DFT results

Compound	Symmetry	Functional	Remark	Result	measured
BaMg5Bi4 intermetallic	P-3m1, #164	r²SCAN	-	density 5.85 g/cm³; energy above competing phases 11 meV/atom; cohesive energy 2.52 eV/atom	-
two-layer Nb2PdTe6 slab	-	r2SCAN+rVV10	this method failed a lab check: work of separation	work of separation 0.363 J/m²	-
Pnma SnS(100) on I4/mmm Ca4As2O(101)	-	r2SCAN+rVV10 with HSE06 band edges	-	valence offset (film less substrate) -0.219 eV; conduction offset (film less substrate) -0.850 eV	-
Ga0.5In0.5P–In0.5Al0.5As0.75P0.25 heterointerface grown on GaAs(001)	-	HSE06 with spin–orbit coupling	-	electron barrier from the first layer into the second 0.0411 eV; hole barrier from the first layer into the second -0.229 eV; computed first layer's gap 1.94 eV; computed second layer's gap 1.75 eV	-
P4/mmm manganese aluminum (201) contact to P-62m calcium monophosphide (10-10)	-	r2SCAN+rVV10 with HSE06 band edges	this method failed a lab check: a barrier's change between two metals on one substrate	electron barrier 0.336 eV; hole barrier 0.691 eV	-
R-3m PtCoO2(01-12) grown on Im-3m tungsten(110)	-	r2SCAN+rVV10	-	work of separation 3.98 J/m²; shortest distance across 2.00 Å; contact potential -0.0342 eV	-
aluminum(111)/alumina(11−20) (corundum structure) interface	-	r2SCAN+rVV10	this method failed a lab check: a work of adhesion's change between two substrates	work of separation 1.07 J/m²; work of adhesion (at most twice the metal's surface energy) 1.07 J/m²; contact angle 87.7 degrees	Al on Al2O3: work of adhesion 0.95 J/m² (liquid metal, at metal's melting point)
Fm-3m calcium(111) grown on R-3m RbSmS2(10-14)	-	r2SCAN+rVV10	this method failed a lab check: work of separation	work of separation 0.584 J/m²	-